First-principles data

[HSE06+D3(BJ)] HgO in P3221, +4.5% biaxial (11-20) strain at constant perpendicular cell length (remark: without LO-TO splitting): highest phonon wavenumber at q = 0 (without LO–TO splitting) = 654 1/cm
[vdW-DF-cx] MgInAlO4 in R3m (remark: without LO-TO splitting): highest phonon wavenumber at q = 0 (without LO–TO splitting) = 706 1/cm